First-principles data

Q: What does PET-MAD-S 1.6 (machine-learned potential) give for Ca2SbH in P4/nmm?
A: The G_VRH is 31.42 GPa, the E_Hill is 75.48 GPa, the elastic constant C11 is 79.31 GPa, the elastic constant C12 is 25.14 GPa, the elastic constant C13 is 14.03 GPa and the elastic constant C33 is 116.1 GPa.

Task: estimate the vdW-DF-C09 result for LaCu₂InO₄ in P-3m1.
Answer: G_VRH 21.69 GPa, E_Hill 61.26 GPa, elastic constant C11 151.3 GPa, elastic constant C12 79.37 GPa and elastic constant C13 94.54 GPa

Task: estimate the PET-OMat-S+D3(BJ) (machine-learned potential) result for InGa3Se4I4 in P1.
Answer: G_VRH 8.39 GPa, E_Hill 21.33 GPa, max. Γ phonon freq. (computed cell) 263.5 cm-1, energy of mixing ΔE_mix (reference states: GaSeI and InSeI, both in space group C2/m) 3.754 meV per atom and Poisson's ratio (Hill) 0.271

Q: What does EAM (force field) give for CoAl₃ in Cmcm?
A: The G_VRH is 42.60 GPa, the E_Hill is 111.3 GPa, the Poisson's ratio (Hill) is 0.306, the longitudinal sound velocity vl (polycrystalline) is 6.313 km s⁻¹, the polycrystalline shear wave velocity is 3.337 km s⁻¹ and the θD from elastic constants is 448.6 K.